Calculated properties

Q: What does hybrid DFT (HSE06) give for the point defect Asᵢ in Ga₃AlP₄ in No. 215 (ordered phase of the alloy)?
A: The distance from the As atom to its nearest neighbour, Ga (charge -1) is 2.30 Å.